Calculated properties

When In4Sb3N in P-43m is calculated with MACE-MPA-0 (machine-learned potential), the E_form is 0.1 eV per atom.
We ran r2SCAN on CuSnO2 in P4mm (remark: doubtful: it includes the strain energy of another functional's geometry) and found that its E_form is -0.9 eV per atom.
When Al3GaIn2N6 in P31m is calculated with PBE, the E_form is -0.7 eV per atom.
We ran r2SCAN on Al5Co2 in P63/mmc and found that its E_form is -0.4 eV per atom. Experiment gives it a formation enthalpy of -70 kcal/mol, or -0.434 eV/atom (298 K).
When SnInAg2 in P4/mmm is calculated with r2SCAN (remark: doubtful: it includes the strain energy of another functional's geometry), the E_form is 0.1 eV per atom.
We ran PET-OMAD-S (machine-learned potential) on TaVB4 in Immm and found that its E_form is -0.7 eV per atom.
We ran PBE on ordered Ga0.5In0.5As0.5Sb0.5 in P3m1 and found that its E_form is -0.2 eV per atom.
We ran PBEsol on Al2CS in R3m and found that its E_form is -0.4 eV per atom.
We ran PBEsol on GaVSb in P3112 and found that its E_form is -0.1 eV per atom.
When Nb4C3 in R-3m is calculated with PET-OMAD-S (machine-learned potential), the E_form is -0.6 eV per atom.
We ran PW91 on ordered AlP0.5Sb0.125As0.375 in R3m (remark: doubtful: it includes the strain energy of another functional's geometry) and found that its E_form is -0.5 eV per atom.
When ordered In0.5Ga0.5Se in P-3m1 is calculated with PET-OMat-S+D3(BJ) (machine-learned potential), the E_form is -0.5 eV per atom.
We ran MACE-MPA-0 (machine-learned potential) on ordered In0.5Ga0.5P0.75As0.25 in Pmm2 and found that its E_form is -0.3 eV per atom.
When ScGaAl6N8 in P1 is calculated with r2SCAN (remark: doubtful: it includes the strain energy of another functional's geometry), the E_form is -1.5 eV per atom.
When skippenite (Bi2Se2Te) in R-3m is calculated with PBE+D3(BJ), the E_form is -0.3 eV per atom. Experimentally, Bi2Se2Te (R-3m) has a formation enthalpy of -128 kJ/mol.
We ran PBEsol on ordered FeNiTlTe0.5S1.5 in C2 (remark: not the ground state) and found that its E_form is -0.3 eV per atom.